Calculated properties

According to hybrid DFT (HSE06), FeC6N6H8O2 [C2/m, #12] has a calculated gap between filled and empty levels of 3.226 eV and a largest spin moment on one atom of 3.619 μB.

At the DFT-PBEsol level, the (100) surface of SrCoSi [P4/nmm] (5.8 Å film) shows a calculated band gap of 0.0 eV.

At the PET-OMat-S (machine-learned potential) level, NbV5 [P-3m1, #164] shows a shear modulus (Hill average) of 14.16 GPa, a Young's modulus (Hill average) of 41.29 GPa, an elastic constant C11 of 183.8 GPa, an elastic constant C12 of 151.9 GPa, an elastic constant C13 of 151.5 GPa and an elastic constant C33 of 181.2 GPa.

According to hybrid DFT (HSE06), Y2ZrN3 [P-3m1, #164] has a density of states within about 0.2 eV of the Fermi level of 0.160 states/eV per atom.

According to DFT (r2SCAN), InGaAl2BSb5 [Cm, #8] has a mean distance from Al to its 4 nearest neighbours of 2.667 Å and a mean distance from B to its 4 nearest neighbours of 2.392 Å.

At the hybrid DFT (HSE06) level, a CoPt5Cu4(1 1 0) slab [P4/mmm, #123] (t_film = 7.7 Å) shows a net magnetic moment of 0.3 μB/atom.

At the TASK level, SnSb2Te4 [R-3m] shows a calculated widest gap near the Fermi level of 0.586 eV and a calculated gap between filled and empty levels of 0.586 eV.

According to DFT (LDA), Zr2B [R3m] (remark: doubtful: it includes the strain energy of another functional's geometry) has a formation energy of -0.5 eV/atom.

According to hybrid DFT (HSE06), a neutral Se-on-Cd antisite in Pb2CdSnSe4 [P2/m] (32-atom cell) has a calculated widest gap near the Fermi level of 0.406 eV and a calculated gap between filled and empty levels of 0.406 eV.

According to DFT (r2SCAN), Zn substituting for Cu in ZrCuSiP [P4/nmm] (1 in 8) has a lattice constant a of 3.580 Å, a lattice constant c of 9.562 Å, a mean distance from the doped site to its 8 nearest neighbours of 2.492 Å and a change in volume per atom of 0.716 %.

At the HISS level, a Pd2Au6Al(1 0 0) slab [C2/m, #12] (t_film = 21.1 Å) shows a work function of 4.9 eV.

At the TASK level, a CaPtP(0 0 1) slab [P2_13, #198] (t_film = 9.3 Å) shows a work function of 3.6 eV.